Simulation summary

A (112)-oriented surface of Mn₆FeCo₅ (Immm) was studied in r²SCAN, where its workfunction equals 4.05 eV.
Within r²SCAN, a (101)-oriented surface of Co₂B (dicobalt boride) (I4/mcm) is found to have a workfunction of 4.41 eV.
Within r²SCAN, a (111̄)-oriented surface of Y₆PtS₅ (C2/m) is found to have a workfunction of 2.44 eV.
Within r²SCAN, the (023) surface of Sc4HgS2 (Cmcm) is found to have a workfunction of 3.22 eV.
Within r²SCAN, a (001)-oriented surface of LiHf₄Te₈ (C2/m) is found to have a workfunction of 3.85 eV.
The (111) surface of PbGe3 (P-4m2) was studied in r²SCAN, where its workfunction equals 3.95 eV.
A (001)-oriented surface of SnTaO₃ (C2) was studied in r²SCAN, where its workfunction equals 3.66 eV.
Within r²SCAN, a (101̄7)-oriented surface of Y₂Se (R3̄m) is found to have a workfunction of 2.77 eV.
The (10-13) surface of BaZnPb (P63/mmc) was studied in r2SCAN+rVV10, where its workfunction equals 3.00 eV.
A (110)-oriented surface of Na₃Cd₂In₉ (Immm) was studied in r2SCAN+rVV10, where its workfunction equals 3.43 eV.
Within r²SCAN, the (011) surface of Ca3Pd2Zn9 (Immm) is found to have a workfunction of 3.63 eV.
Within r²SCAN, a (031)-oriented surface of TbDy₂Pd (Pnma) is found to have a workfunction of 3.33 eV.
The (401) surface of Cr3Rh7 (C2/m) was studied in r²SCAN, where its workfunction equals 4.42 eV.
Within r²SCAN, a (321)-oriented surface of V₆AlGe (Pm3̄) is found to have a workfunction of 3.96 eV.
Within r²SCAN, a (102)-oriented surface of YAgSb₂ (P4/nmm) is found to have a workfunction of 4.16 eV.
Within r²SCAN, the (10-10) surface of Sc2RuAl3 (P63/mmc) is found to have a workfunction of 3.48 eV.